Calculated properties

Cd$_3$Ga$_3$Sb$_3$SeS$_2$ (Cm) by BEEF-vdW -> calculated bandgap 0.00 eV